First-principles data

Q: What does rev-vdW-DF2 give for an antiparallel MgCl$_2$/HfS$_2$ heterobilayer (MgCl$_2$ on top) sliding from AbC AcB to AbC BaC stacking (stacking written from the bottom layer up, anion sites capitalized, lattice mismatch fully accommodated by strain) (remark: not checked against measurements)?
A: The cell parameter a is 3.622 Å, the change in electrostatic potential difference across the slab (vacuum above minus vacuum below) is -17.1 mV, the 2D ferroelectric polarization (half the magnitude of the out-of-plane dipole change per area on switching) is 0.076 pC/m and the max. interlayer shear stress τ$_{max}$ leaving AbC AcB stacking order is 275 MPa.

Q: What does r2SCAN+rVV10 give for an antiparallel bilayer of H-WTe2 on ZrS2 sliding from AbC AcA to AbC BaB stacking (stacking written from the bottom layer up, anion sites capitalized, lattice mismatch fully accommodated by strain) (remark: not checked against measurements)?
A: The cell parameter a is 3.604 Å, the ZrS$_2$ layer strain (biaxial) is -1.99 % and the biaxial strain of the H-WTe2 layer is 1.78 %.

Q: What does rev-vdW-DF2 give for a bilayer of α-In2Se3-type Al2Te3 (fourfold side down) sliding from AbBcA BaAcB to AbBcA CbBaC stacking (sites lettered from the bottom, anions in capitals) (remark: not checked against measurements)?
A: The lattice const. (fixed to the 1L value) is 4.094 Å.

Task: estimate the optB86b-vdW result for an antiparallel bilayer of GaSe-type AlSe sliding from AbbA BaaB to AbbA CbbC stacking (anion positions in capital letters, lowest atomic plane first) (remark: not checked against measurements).
Answer: lattice const. (fixed to the 1L value) 3.750 Å